## Ba3Br5Cl in Amm2
r²SCAN results
average nearest-neighbor distance around Cl (CN = 4): 3.483 Å

## NaAg2BiBr4Cl2 in P1
r²SCAN results
average nearest-neighbor distance around Cl (CN = 4): 2.833 Å

## Ba3Br2Cl4 in #38
r²SCAN results
average nearest-neighbor distance around Cl (CN = 4): 3.314 Å